{"formula": "single oxygen vacancy co-decorated with H and F near the amorphous HfO₂/amorphous SiO₂ heterointerface", "case": "1.2 Å deep in a-HfO₂, measured from interface 1", "xc": "TASK", "remark": "one site in one model; a metastable level in HSE06; the same calculation in HSE06 missed its lab check", "ε(+2/+1) − E_VBM, a-HfO₂ [eV]": 4.17, "ε(+1/0) − E_VBM, a-HfO₂ [eV]": 1.22}
{"formula": "m-hafnia", "case": "beryllium atom occupying a hafnium lattice site (Be_Hf), charge -1, spin 1/2, about C1 symmetry, nucleus: O with 3 Hf at 2.09 to 2.18 Å and 1 O at 2.19 Å, 2.19 Å from the atom with the most spin", "xc": "r2SCAN on HSE06 geometries", "remark": "this charge is never the stable one", "eQV_zz/h at the ¹⁷O nucleus [MHz]": -5.35, "Voronoi spin population of the atom [electrons]": 0.309}
{"formula": "TaC", "sg": "Fm-3m", "case": "I migration by the interstitial mechanism, at rest I takes a site of C and pushes that atom out, under 1 bar of I2, as if the solution stayed dilute and no compound formed", "xc": "r2SCAN + harmonic transition-state theory", "remark": "not checked against measurements; the small cell strains the interstitial, raising its energy; the small cell strains the saddle, raising its energy; a lower path may have been missed", "log₁₀[Φ/(atoms m⁻¹ s⁻¹)] at 100 °C": -246.9, "log₁₀[Φ/(atoms m⁻¹ s⁻¹)] at 400 °C": -129.1, "log₁₀[Φ/(atoms m⁻¹ s⁻¹)] at 800 °C": -74.5}
{"formula": "aluminum nitride", "case": "oxygen-lithium pair (O_N–Li_Al), charge +1, spin 1, about Cs symmetry, nucleus: O with 3 Al at 1.87 to 1.88 Å and 1 Li at 1.94 Å, part of the defect, 3.45 Å from the atom with the most spin", "xc": "r2SCAN on HSE06 geometries", "remark": "in a test radical the isotropic part was over 25% off the all-electron value", "¹⁷O hyperfine coupling (Axx + Ayy + Azz)/3 [MHz]": 0.23, "¹⁷O dipolar hyperfine coupling T (A∥ = a_iso + 2T) [MHz]": 0.22}
{"formula": "clean Ru(0001) surface", "case": "band of the umbrella of CH3 bonded to two Ru (mixed with the antisymmetric deformation of CH3 bonded to two Ru; one mode per cell) at the reacting site after the step AlMe3 → AlMe2* + Me*, lateral cell size 1.0 nm²", "xc": "r2SCAN+rVV10", "remark": "such values missed their lab check in r2SCAN+rVV10; the product may have lower forms", "harmonic wavenumber [cm⁻¹]": 1336, "harmonic wavenumber with deuterium substituted for hydrogen [cm⁻¹]": 994}
{"formula": "cubic platinum dialuminide", "sg": "Fm3̄m", "case": "isolated 1.88 nm thick (110) slab, number of atomic layers: 9, T: 300 K, transport axis: [001]", "xc": "DFT-r2SCAN", "remark": "not checked against measurements", "G_ball/W (ΔEF = -0.2 eV) [G₀/nm]": 18.6, "G_ball/W (ΔEF = -0.1 eV) [G₀/nm]": 18.3, "G_ball/W (ΔEF = +0.1 eV) [G₀/nm]": 17.0, "G_ball/W (ΔEF = +0.2 eV) [G₀/nm]": 16.4}
{"formula": "trigonal silica", "sg": "P3₁21", "case": "(101̄0) slab, α-quartz structure, 17.0 Å slab, relaxed in the 1×1 cell, a corrugated cut whose sides interlock by 1.15 Å, with O outermost on both sides, on one of the slab's two faces, for the O atom 0.04 Å below the outermost atom", "xc": "DFT-r2SCAN", "remark": "the slab may have begun to change phase, so it may depend on the thickness; may depend on the slab's thickness", "atomic displacement along the outward surface normal from the bulk-truncated position [Å]": -0.06, "in-plane displacement from the bulk position [Å]": 0.48, "Bader effective charge Q [e]": -1.61, "minimum O-Si distance [Å]": 1.62}
{"formula": "the reaction Ir(hfac)(CO)2* → Ir(CO)2* + hfac* on Ir(211) precovered with 2.2 B per nm²", "case": "1.82 nm² cell, hfac: hexafluoroacetylacetonate", "xc": "optB88-vdW//rev-vdW-DF2", "remark": "the same calculation in rev-vdW-DF2 missed its lab check on clean surfaces' barriers; DFT didn't follow the whole path", "energy barrier for the surface reaction from the adsorbed initial state [eV]": 0.92, "transition-state energy referenced to the vapor-phase reactant [eV]": -2.49}
{"formula": "interstitially incorporated Ni in amorphous La₂Hf₂O₇", "case": "EF halfway between the valence and conduction band edges", "xc": "PBEsol on r2SCAN geometries", "remark": "not checked against measurements; a learned potential made the glass", "most stable charge state [e]": 1}
{"formula": "adsorbate-free GaSb(110)", "case": "etch step *GaBr + HBr(g) → *GaBr-Br + H (on 1 Sb), where Br is shared with Ga (HBr splitting its H-Br bond; once the site has reacted with 1 HBr), periodic slab with a lateral area of 1.58 nm²", "xc": "rev-vdW-DF2//r2SCAN+rVV10", "remark": "not checked against measurements", "reaction energy from separated reactants to product [eV]": -0.42}
{"formula": "clean Si(001)-(2×1) surface", "case": "band of the Si-H stretch of SiH bonded to Ge and two Si (one mode per cell) at the reacting site after the step Ge2H6(g) → Ge2H5* + H* (at the two atoms of one dimer (bare Si and bare Ge)), lateral cell size 2.4 nm²", "xc": "DFT-PBEsol", "remark": "not checked against measurements; the product may have lower forms; rough, from few k-points", "IR band intensity per simulation cell (sum over both field directions parallel to the surface) [km/mol]": 14}
{"formula": "monoclinic zirconium dioxide", "case": "fluorine-carbon pair (F_O–C_O), charge 0, spin 1/2, on the O site with 4 Zr at a mean 2.21 Å and the O site with 3 Zr at a mean 2.09 Å, about C1 symmetry, nucleus: F with 3 Zr at 2.12 to 2.35 Å, part of the defect, 2.64 Å from the atom with the most spin", "xc": "PBEsol on HSE06 geometries", "remark": "this charge is never the stable one", "Voronoi spin population of the atom [electrons]": 0.000}
{"formula": "gallium nitride", "case": "vacancy-sulfur pair (V_Ga–S_N), charge 0, spin 1, about C1 symmetry, nucleus: Ga with 4 N at 1.92 to 1.95 Å, 1.94 Å from the atom with the most spin", "xc": "DD-PBE0 on HSE06 geometries", "⁶⁹Ga quadrupolar coupling constant CQ [MHz]": 12.3, "Voronoi spin population of the atom [electrons]": -0.003}
{"formula": "the gas-phase dissociation Sb(NMe2)⁺ → Sb + NMe2⁺ (rearranged)", "xc": "ωB97M-V//ωB97X-D3(BJ)", "remark": "not checked against measurements", "0 K dissociation energy [eV]": 0.79}
{"formula": "a free-standing (100) film of 6 cation layers cut from β (C2/m) Ga2O3", "case": "indexed on a 12.2 × 3.0 × 5.8 Å cell, 2×1 cell, bare, doped with 1 Sc for Ga per 35 Å² cell, dopants in the outermost cation layer", "xc": "LDA on r2SCAN+rVV10 geometries", "remark": "the same calculation in r2SCAN+rVV10 missed its lab check", "segregation energy relative to the film centre, negative if favourable [eV per Sc]": -0.207}
{"formula": "cubic Y2O3", "sg": "Ia-3", "case": "Ge on Y's site next to a vacancy of O, charge +1, on the Y site with 6 O at 2.25 to 2.33 Å, atom: Ge with 3 O at 1.92 to 1.96 Å, part of the defect", "xc": "HSE06 ΔSCF on r2SCAN geometries", "remark": "such values missed their lab check", "Ge 2p core-level binding energy shift relative to substitutional Ge on the Y site in charge state +1 [eV]": -1.37}
{"formula": "bare Pt(111) surface", "case": "ordered monolayer of the phosphonic acid C10H6F17O3P (R-PO(OH)2 → RPO3H* + ½ H2, R = 1H,1H,2H,2H-perfluorodecyl), surface density 3 molecules per nm², 1 in each cell", "xc": "BEEF-vdW on rev-vdW-DF2 geometries", "remark": "not checked against measurements", "energy of reaction per attached molecule starting from the unfunctionalised substrate and the gas (negative if downhill) [eV]": -1.12, "Φ_bare [eV]": 5.92}
{"formula": "amorphous 3:2:1 indium-gallium-zinc oxide", "case": "O atom (bonded to 2 In and 1 Ga; 3.78 Å from the defect) at interstitial H (charge -1; as H on metal; nearest metals Ga at 1.7 Å, In at 2.1 Å, In at 2.1 Å, In at 2.9 Å and Ga at 3.2 Å)", "xc": "LAK on r2SCAN geometries", "remark": "such values missed their lab check; a learned potential made the glass; usually not the lowest form at this charge", "¹⁷O quadrupolar coupling constant C_Q [MHz]": 1.68}
{"formula": "polar Pca2_1 HfO₂(001) slab between the (111) faces of two aluminum electrodes shorted together", "case": "single-domain film of 8 cation layers, sharp interfaces, fcc Al electrodes strained to the film lattice, P relative to cubic fluorite", "xc": "r2SCAN+rVV10", "remark": "this method missed its lab check; the electrode is strained by up to 7.3%; includes any change in the interface's bonding", "change in electron Schottky barrier height on polarization reversal (P away from minus toward the electrode) [eV]": -0.20, "effective electrode screening length (λ_eff) [Å]": -0.016}
{"formula": "N vacancy near the Si₃N₄-on-Si(001) interface after H addition to the defect", "case": "3.7 Å deep in a-Si₃N₄, measured from interface 1", "xc": "DFT-r2SCAN", "remark": "one site in one model; this method missed its lab check", "bond length Si-H (q = 0) [Å]": 1.459, "harmonic Si-H stretch wavenumber, charge state 0 [cm⁻¹]": 2337, "anharmonic Si-H stretch wavenumber, charge state 0 [cm⁻¹]": 2275, "harmonic vibrational frequency of the Si-D stretch, charge 0 [cm⁻¹]": 1682, "anharmonic Si-D LVM wavenumber, q = 0 [cm⁻¹]": 1649}
{"formula": "NH₂/NH-terminated β-Si₃N₄(0001) (6.0 NH₂ nm⁻², 6.0 NH nm⁻²)", "case": "band of the Si-N stretch of NH2 bonded to Si (3 modes per cell) at the reacting site before the step N-H* + Hf(OMe)4 → N-Hf(OMe)3* + MeOH, lateral cell size 1.5 nm²", "xc": "rev-vdW-DF2", "remark": "such values missed their lab check in r2SCAN+rVV10", "intensity-weighted average harmonic wavenumber [cm⁻¹]": 811}
{"formula": "the reaction MoO2(acac)2* → MoO2(acac)* + acac* on Mo(321) precovered with 5.4 Al per nm²", "case": "1.67 nm² cell, acac: acetylacetonate", "xc": "rev-vdW-DF2", "remark": "the barrier may be too high, as the path starts above the reactants' lowest state", "molybdenum-oxygen distance in the activated complex (bond being broken) [Å]": 2.60, "imaginary frequency of the transition state (magnitude, rigid slab) [cm⁻¹]": 88, "q_Bader(ads) at the TS [e]": -3.71, "ZPE correction to the forward barrier [eV]": 0.00}
{"formula": "cubic trinickel silicide", "sg": "Pm3̄m", "case": "He at a vacancy trap on the Si sublattice, He in 12-fold Ni coordination", "xc": "DFT-r2SCAN", "minimum He-Ni distance [Å]": 2.51, "distance from He to the nearest ideal Si lattice site (vacant) [Å]": 0.00}
{"formula": "AlH₂(CH₃) on Al/Cu-terminated η2-CuAl(001) (axis setting b < c < a)", "xc": "r2SCAN+rVV10//rev-vdW-DF2", "remark": "the same calculation in rev-vdW-DF2 missed its lab check on binding energies", "harmonic ΔG_ads at 200 °C, 10 Pa [eV]": -1.13, "harmonic ΔG_ads at 300 °C, 10 Pa [eV]": -0.87, "harmonic ΔG_ads at 400 °C, 10 Pa [eV]": -0.61}
{"formula": "4H-silicon carbide", "case": "hydrogen interstitial complexed with a vanadium atom occupying a silicon lattice site, 4H polytype, charge -1, spin 1/2, on the hexagonal site of Si, about Cs symmetry, nucleus: C with 3 Si at 1.85 to 1.88 Å and 1 V at 1.97 Å, 1.97 Å from the atom with the most spin", "xc": "DFT-HSE06", "remark": "a mean over unlike nuclei or directions", "principal ¹³C hyperfine coupling constant of smallest magnitude [MHz]": -16.7, "¹³C hyperfine principal value A2 (intermediate in magnitude) [MHz]": -17.8, "¹³C hyperfine tensor eigenvalue with the largest absolute value [MHz]": -19.6, "core polarisation term of the ¹³C isotropic HFCC [MHz]": 4.60}
{"formula": "a single Ru adatom at a close-packed step of Nb(110)", "xc": "transition-state theory on RPBE with PBEsol's prefactor", "remark": "the same calculation in r2SCAN+rVV10 missed its lab check on barriers; the adatom is metastable, as it's lower once it enters or rearranges the surface; the slab's magnetism may be an artefact", "per-path rate constant for hopping along the foot of the step at 25 °C [s⁻¹]": 130000, "per-path rate constant for hopping along the foot of the step at 100 °C [s⁻¹]": 3.6e+06, "per-path rate constant for hopping along the foot of the step at 250 °C [s⁻¹]": 1.6e+08, "per-path rate constant for hopping along the foot of the step at 400 °C [s⁻¹]": 1.3e+09}
{"formula": "alpha-aluminum oxide", "sg": "R3̄c", "case": "yttrium-yttrium pair (Y_Al–Y_Al), charge -1, spin 1/2, about C1 symmetry, nucleus: Al with 6 O at 1.81 to 1.99 Å, 4.73 Å from the atom with the most spin", "xc": "DD-PBE0 on HSE06 geometries", "quadrupole coupling constant CQ(²⁷Al) [MHz]": -5.10, "Voronoi spin population of the atom [electrons]": 0.008}
{"formula": "gaseous NbF5(thf)⁻", "case": "doublet, anion of: pentafluoro(tetrahydrofuran)niobium", "xc": "ωB97X-D3(BJ)", "zero point energy (ZPE) [eV]": 3.532}
{"formula": "amorphous Ga-Zn-O with Ga:Zn = 2:1", "case": "O atom (bonded to 2 Ga and 1 Zn at 1.84 to 2.00 Å), pristine, quenched model 5", "xc": "DFT-r2SCAN", "remark": "such values missed their lab check; a learned potential made the glass", "¹⁷O quadrupolar coupling constant C_Q [MHz]": 5.27, "electric field gradient asymmetry parameter": 0.67}
{"formula": "tetragonal TiAlN₂", "sg": "I4₁/amd", "case": "Br at a vacancy trap on the Ti sublattice, Br next to 6 N and 3 Ti and 1 Al, one Al atom moved from its own site to a site of Ti, including the vacancy's formation, Br taken from HBr with release of H2, removed Ti referred to the pure element", "xc": "PBEsol on rescaled r2SCAN geometries", "remark": "not checked against measurements", "energy of solution ΔE_sol (ZPE not included) [eV]": 10.38, "E_sol incl. r2SCAN ZPE [eV]": 10.40}
{"formula": "trigonal divanadium nitride", "sg": "P3̄1m", "case": "oxygen interstitial (Oᵢ), in 1 bar H₂O + 1 bar H₂, provided no compound precipitates", "xc": "r2SCAN+rVV10 on rescaled r2SCAN geometries", "remark": "not checked against measurements; beyond the dilute limit, so only a formal value", "log₁₀ ceq (dissolved O atoms per host atom, T = 100 °C)": 0.1, "log₁₀ ceq (dissolved O atoms per host atom, T = 400 °C)": -1.0, "log₁₀ ceq (dissolved O atoms per host atom, T = 800 °C)": -1.4}
{"formula": "amorphous In-Ga-O with In:Ga = 1:5", "case": "O atom (bonded to 3 Ga; to 4 Ga without the defect; 2.21 Å from the defect) at an O vacancy holding one H (charge +1; as H on metal; the missing O was bonded to 3 Ga; nearest metals Ga at 1.9 Å, Ga at 2.2 Å, Ga at 2.5 Å, Ga at 3.4 Å and Ga at 3.4 Å)", "xc": "DFT-r2SCAN", "remark": "such values missed their lab check; a learned potential made the glass; includes a lasting rearrangement of the glass", "¹⁷O quadrupolar coupling constant C_Q [MHz]": 5.35, "electric field gradient asymmetry parameter": 0.37}